r2SCAN meta-GGA predicts that alpha-Sr$_{2}$VO$_{4}$ has a lowest zone-centre optic mode frequency (negative when imaginary) of 126.5 cm⁻¹.